Computed values

HgKCl3 in Pm-3m, under an applied pressure of 2 GPa by GGA-PBEsol → density of states within about 0.2 eV of the Fermi level 0.088 states/eV per atom
ZnMnOS in P3m1, -2.25% axial strain along [0001] at fixed cross-section by TASK → largest spin moment on one atom 4.522 μB
ordered Ge0.75Sn0.25 in C2/m, shear strain of +1.5% between the [001] and [010] directions by DFT-LDA → calculated band gap 0.0 eV
TiSi2O6 in C222, +2.4% biaxial (100) strain at constant perpendicular cell length by DFT-LDA (remark: doubtful) → energy relative to the unstrained cell 13.04 meV/atom
HfZrSi2O8 in I-4m2, -4.5% biaxial strain in the (110) plane, other dimensions held by GGA-PBEsol → mean electron effective mass 1.48 m_e
Al6CuRu2 in C2/m, under an applied pressure of 10 GPa by optB86b-vdW → density of states within about 0.2 eV of the Fermi level 0.205 states/eV per atom
Cu2MnBa2O5 in Cmmm by r²SCAN → net magnetic moment 0.5 μB/atom
Si in C2/m by GFN1-xTB (tight binding) → hole mass (harmonic mean over directions) 0.357 m_e; vs experiment: Si (diamond, Fd-3m): hole mass 0.5 m_e (298 K)
V4CN3 in Pm-3m by GGA-PBE → density of states within about 0.2 eV of the Fermi level 0.782 states/eV per atom, shear modulus (Hill average) 171.6 GPa, Young's modulus (Hill average) 435.6 GPa, elastic constant C11 589.1 GPa, elastic constant C12 176.9 GPa, elastic constant C44 151.8 GPa
TaSc3O7 in C2221, +2% (001) biaxial strain by GGA-PBEsol (remark: doubtful) → hole mass (harmonic mean over directions) 1.526 m_e
δ-V2O5 by r²SCAN (remark: doubtful: it includes the strain energy of another functional's geometry) → formation energy -2.5 eV/atom; vs experiment: V2O5 (Pmmn): formation enthalpy -1552 kJ/mol, or -2.298 eV/atom (298 K)
ordered CdSe0.75Te0.25 in P3m1, under uniaxial strain of +3% in the [0001] direction by bond-order (force field) → energy relative to the unstrained cell 4.894 meV/atom, uniaxial stress, positive in tension 1.818 GPa